DFT results

a substrate-free Hf$_{0.5}$Zr$_{0.5}$O$_{2}$ film 6 cation layers thick, cut parallel to the ($\bar{1}$11) plane of the monoclinic P21/c crystal (Hf and Zr in alternating planes, unpassivated surfaces, 2 Dy replacing Hf and 1 O vacancy per 44-Å² cell, dopants centrally placed) was studied in LDA on r2SCAN+rVV10 geometries (remark: not checked against measurements), where its incorporation energy per Dy dopant from C-type Dy$_{2}$O$_{3}$, with monoclinic HfO$_{2}$ as by-product equals 0.659 eV per Dy and its absolute change on doping in the vacuum-level difference between the two faces equals 0.12 eV.